Simulation summary

## Hf at the (10-11)[1-210] symmetric tilt grain boundary in hcp Ru, one solute atom per 0.66 nm²
DFT-PBEsol results
remark: the same calculation in r2SCAN missed its lab check
segregation energy from a substitutional site in bulk Ru (negative if bound) (most stable site): -0.55 eV